Calculated properties

TaTe4I (P-1), sheet, 1 layer / HSE06+D3 / electron affinity 4.5 eV
Ru4RhAl5 (P4/mmm), (110) surface, 8.4 Å film / DFT (PBEsol) / work function 4.8 eV
trigonal Ru2Co4Cu (P3m1) / DFT (r2SCAN) / density of states within about 0.4 eV of the Fermi level 0.852 states/eV per atom / spin polarisation near the Fermi level -41.13 % / largest spin moment on one atom 2.020 μB
orthorhombic MgZnGa2Al2O8 (Imm2), neutral gallium on the aluminum site (GaAl), supercell size: 28 atoms, reference: pure elements / hybrid DFT (HSE06) / defect formation energy 3.1 eV
triclinic BiN9 (P-1), carbon at the nitrogen position (CN) (site 1 of 9), 1 of 36 replaced / PBEsol+D3(BJ) (remark: doubtful: it includes the strain energy of another functional's geometry) / substitution energy 2.7 eV
orthorhombic Cd5S3Te2 (Imm2) / r2SCAN+D3(BJ)-ATM / calculated band gap 0.7 eV; vs measured: CdS0.6Te0.4 (alloy): optical gap 1.54 eV (film, direct allowed transition, Tauc plot)
monoclinic Ga3N2P (Cm), carbon at the nitrogen position (CN) (site 3 of 4), 1 of 12 replaced / DFT (r2SCAN) / lattice constant a 12.82 Å / lattice constant b 3.342 Å / lattice constant c 8.101 Å / mean distance from the doped site to its 4 nearest neighbours 1.959 Å / change in volume per atom 0.239 %
monoclinic Bi3Sb2Te2(100) (C2/m), thickness t = 14.4 Å / DFT (r2SCAN) / calculated band gap 0.0 eV
monoclinic KBiO2(100) (C2/c), thickness t = 15.9 Å / DFT (LDA) (remark: doubtful: it includes the strain energy of another functional's geometry) / surface energy 0.5 J/m2
rhombohedral Na2PbMnBr6 (R3) / DD-PBE0 / calculated widest gap near the Fermi level 4.457 eV / calculated gap between filled and empty levels 4.457 eV / largest spin moment on one atom 4.657 μB
orthorhombic TlCuZrSe3 (Cmcm) / PBE0-1/3 / calculated widest gap near the Fermi level 2.237 eV / calculated gap between filled and empty levels 2.237 eV
triclinic InAl3AsSb3 (P1) / hybrid DFT (HSE06) / calculated widest gap near the Fermi level 0.963 eV / calculated gap between filled and empty levels 0.963 eV
monoclinic CoPdNi(100) (C2/m), thickness t = 10.6 Å / r2SCAN+rVV10 / surface energy 2.3 J/m2
Sc3NiZn2 (C2/m) / DFT (r2SCAN) / density of states within about 0.4 eV of the Fermi level 0.666 states/eV per atom
monoclinic Ga3P2Sb (Cm) / DFT (PBEsol) / volume 23 Å³/atom
rhombohedral Sc2PBi(11-20) (R3m), thickness t = 7.4 Å / DFT (r2SCAN) / density of states within about 0.2 eV of the Fermi level 0.574 states/eV per atom
wurtzite ZnS (P63mc) / vdW-DF2 / calculated widest gap near the Fermi level 1.587 eV / calculated gap between filled and empty levels 1.587 eV; vs measured: band gap 3.91 eV (2H, 2 K, gap at Gamma)
monoclinic Zr2Pt2Ga(100) (C2/c), thickness t = 4.4 Å / PET-MAD-S 1.6 (machine-learned potential) / surface energy 1.8 J/m2
Zn6S5Se (Pm), neutral S vacancy (site 4 of 5), 24-atom cell, from the pure elements / DFT (PBEsol) / defect formation energy 3.8 eV
AuGa (Pnma), (110) surface, 4.7 Å film / DFT (LDA) / density of states within about 0.2 eV of the Fermi level 0.383 states/eV per atom
Ag2CuAl2 (R3m) / HLE17 / density of states within about 0.4 eV of the Fermi level 0.293 states/eV per atom
tetragonal HgZnSe2(110) (I-42d), thickness t = 8.3 Å / DFT (LDA) / calculated smallest direct gap 1.000 eV
BaPdAg2In4 (R-3m), (10-10) surface, 6.7 Å film / HSEsol / density of states within about 0.2 eV of the Fermi level 0.332 states/eV per atom
triclinic Hf4Ti4Al15Ga (P1), mid pair / DFT (r2SCAN) / shortest distance between the two Ga atoms 4.486 Å